formula & space group & system & method & calculated minimum direct band gap [eV] \\
\hline
Ga2BAs3 & Imm2 & -3% biaxial strain in (010), no Poisson relaxation & HSE06@PBE & 1.421 \\
LaYO3 & P3m1 & +1% uniaxial strain along [11-20] & HSE06@PBE & 6.307 \\
VTaSc2O8 & I-4 & ε_biax = +3% in the (001) plane & PBE0+D3(BJ)-ATM & 4.757 \\
GaN5O14 & I-4 & under 1.5 GPa pressure & HSE06@PBE & 4.137 \\
Ca3AsSb & Pm-3m & [110] axis strained uniaxially by -2.4% & PBE0 & 1.584 \\
Bi2SSeTe & R3m & - & HSE & 1.292 \\
CdSn3O4 & - & sheet, +1% uniaxial strain in its plane, at right angles to a shortest lattice vector & HSE06@PBE & 2.645 \\
ScInN2 & Cm & at the lattice parameters of InGaN2 & GGA-PBE & 2.031 \\
MoWTe4 & P-6m2 & ε_biax = +1.5% in the (0001) plane & HSE & 1.260 \\
Al2InP2As & Imm2 & - & HSE06@PBE & 2.233 \\
GeSn3Si2N8 & C2 & +1.5% biaxial strain in the (001) plane, other dimensions held & GGA-PBEsol & 1.069 \\
RbSrLaTeO6 & F-43m & at 6 GPa & PBEsol+D3(BJ) & 3.453 \\